Compound & Case & Method & Remark & ⁷¹Ga quadrupole coupling constant (C_Q) [MHz] & Asymmetry η$_Q$ of the quadrupole coupling tensor \\
\hline
amorphous gallium-zinc oxide (5:1 Ga:Zn) & Ga atom (bonded to 4 O; 3.51 Å from the defect) at an O vacancy (charge +2; the missing O was bonded to 2 Ga and 2 Zn; nearest metals Ga at 2.2 Å, Ga at 2.4 Å, Zn at 2.5 Å, Zn at 2.8 Å and Ga at 3.4 Å) & DFT (r2SCAN) & such values missed their lab check; a learned potential made the glass & 26.0 & 0.22 \\
amorphous In-Ga oxide (In:Ga = 1:5) & Ga atom (with a share of the trapped electrons; neighbours O at 1.85, 1.89 and 1.91 Å; nearest metal Ga at 2.39 Å; 1.63 Å from the defect) at an O vacancy holding one H (charge -1; as H on metal; the missing O was bonded to 1 In and 2 Ga; nearest metals Ga at 1.4 Å, Ga at 1.6 Å, In at 2.4 Å, Ga at 2.9 Å and Ga at 3.4 Å) & DFT (r2SCAN) & such values missed their lab check; a learned potential made the glass; metals trap two of the electrons, and in HSE06 such forms are almost never as stable as charge +1 & -18.8 & 0.89 \\